Computed values

* Ge<sub>2</sub>Ga<sub>2</sub>Te<sub>5</sub> (P-3m1, No. 164), under biaxial strain of +2.4% in the (0001) plane, other dimensions fixed: rVV10 mean in-plane stress, positive in tension 2.045 GPa